Calculated properties

At the r2SCAN meta-GGA level, LaAlSi₂(101̄2) surface in P3̄m1 shows a WF of 3.48 eV.
According to r2SCAN meta-GGA, SrNi₂Ge₂(103) surface in I4/mmm (no spin) has a WF of 3.52 eV.
According to r2SCAN meta-GGA, LaPd₂Si(201) surface in Pnma has a WF of 3.56 eV.
At the r2SCAN+rVV10 level, the (001) surface of Hf3Rh4Hg2 in I4/mmm shows a WF of 3.71 eV.
According to DFT (PBE), Ni₂ZrSb(110) surface in Fm3̄m (no spin) has a WF of 4.08 eV.
According to r2SCAN meta-GGA, the (110) surface of B2 RuAl in Pm-3m has a WF of 4.78 eV.
According to r2SCAN meta-GGA, BaPtCu(101̄2) surface in P6₃/mmc has a WF of 3.02 eV.
At the r2SCAN meta-GGA level, the (100) surface of LiBaSrPt in F-43m shows a WF of 2.62 eV.